Calculated properties

orthorhombic CuInS₂ (space group Pna2₁), (010) facet, S termination above CuIn, from the bulk band edges / r²SCAN / electron affinity: 4.67 eV [experiment: CuInS2 (chalcopyrite, I-42d): electron affinity = 4.04 eV]
orthorhombic La₇GdO₁₂ (space group I2₁2₁2₁), (101) facet, O termination above La₃O₃, from the bulk band edges / HSE06 / electron affinity: 0.08 eV
Cu3VTe3Se (space group R3m), (10-11) surface, ending in half a plane of Cu over 2 Te, from the bulk band edges / r²SCAN / electron affinity: 3.55 eV
half-Heusler TiIrSb, (100) facet, Ir termination above TiSb, from the bulk band edges / HSE06 / electron affinity: 3.37 eV
monoclinic SrAl₂O₄ (space group P2₁), (001) facet, SrO termination above SrO, from the bulk band edges / r²SCAN / electron affinity: 0.85 eV
tetragonal LaCuOTe (space group P4/nmm), (101) facet, Te termination above CuO, from the bulk band edges / r²SCAN / electron affinity: 2.92 eV
In₂Te₅(I), (010) facet, Te termination above Te and Te, from the bulk band edges / HSE06 / electron affinity: 4.09 eV
orthorhombic CaGa₂S₄ (space group Fddd), (010) facet, S termination above 2 Ca, from the bulk band edges / HSE06 / electron affinity: 2.28 eV
NaCl-type LaN, (100) facet, LaN termination above LaN, from the bulk band edges / r²SCAN / electron affinity: 2.51 eV
monoclinic Sr₂Cu₂ZrSe₅ (space group C2/m), (20-1) facet, half a plane of ZrSe₂ termination above Cu, from the bulk band edges / r²SCAN / electron affinity: 5.20 eV
orthorhombic BaSi₆N₈ (space group Imm2), (010) facet, 2 N termination above N, from the bulk band edges / HSE06 / electron affinity: 2.10 eV
tetragonal Ba₂FeO₃F (space group P4/nmm), (001) facet, F termination above Ba, from the bulk band edges / r²SCAN+U / electron affinity: 1.01 eV
orthorhombic Cd₂BeO₃ (space group Cmc2₁), (110) facet, O termination above CdBeO, from the bulk band edges / HSE06 / electron affinity: 4.83 eV
4H-ZnS (space group P6₃mc), (21-30) facet, half a plane of Zn₂S₂ termination above ZnS, from the bulk band edges / r²SCAN / electron affinity: 3.56 eV [experiment: ZnS (cubic, F-43m): electron affinity = 3.9 eV (298 K)]
H-type La₂Si₂O₇ (space group P-1), (100) facet, O termination above Si, O, LaO, La, 6 O, LaSi, 2 Si and O, from the bulk band edges / r²SCAN / electron affinity: 2.04 eV
monoclinic AgAlTeSe (space group Cc), (110) facet, Ag termination above Te, from the bulk band edges / r²SCAN+rVV10 / electron affinity: 3.79 eV